formula	system	functional	Wiberg bond order from Fe to the ligand's carboxyl O	Wiberg bond order from Fe to hydroxide	lowest Wiberg bond order from Fe to water	highest Wiberg bond order from Fe to water
dication [Fe(C3H7NO2)(OH)(H2O)4]²⁺ in water	octahedral, sextet, ligand bound by 1 carboxyl O, protonated at amine N; ligand, in any protonation state: L-alaninate	ωB97M-V/SMD//B3LYP-D4 with no outer waters	0.22	0.68	0.20	0.24